Calculated properties

| formula | symmetry | system | theory | density of states within about 0.4 eV of the Fermi level [states/eV per atom] |
|---|---|---|---|---|
| Nb3TiC2Sn2 | No. 156 | - | MS1 | 0.506 |
| Pd6SnTe2 | Cm | - | HSE06 | 0.330 |
| Sc2TiRh5B2 | P4/mbm | P substituting for B, 1 in 8 | PBEsol | 0.324 |
| C15 NbCo2 | Fd-3m | - | LDA | 1.524 |
| ZrAuGa | No. 156 | neutral gallium-site vacancy, calculated in a cell of 54 atoms | r²SCAN+SOC | 0.348 |
| Pt5S2Se6Te2 | No. 8 | - | LDA | 0.281 |
| Mg3Sc4Ru | No. 123 | neutral argon interstitial defect, calculated in a cell of 32 atoms | BEEF-vdW | 0.831 |
| BaMgPt2In | No. 119 | cadmium replacing indium, site fraction 1/5 | optPBE-vdW | 0.462 |
| MgNi2Si2 | No. 139 | indium replacing silicon, site fraction 1/10 | optB88-vdW | 0.485 |
| Rh6In3B2Sn2 | No. 189 | neutral indium-site vacancy, calculated in a cell of 26 atoms | PBEsol | 0.433 |
| Ni5InP | No. 123 | arsenic replacing phosphorus, site fraction 1/4 | HSE06 | 0.172 |
| A15 Nb3Al | Pm-3n | Re substituting for Al, 1 in 8 | MS1 | 1.087 |